Task: estimate the rev-vdW-DF2 result for COOH adsorbed on the Mo(321) surface precovered with 2.7 × 10^14 CH2CHCH2/cm² (simulation cell of 1.11 nm² in the surface plane).
Answer: shortest bond from adsorbate O to surface Mo 2.16 Å, shortest bond from adsorbate C to surface Mo 2.07 Å, longest O-C bond length within the adsorbate 1.43 Å and O-H bond length within the adsorbate 0.98 Å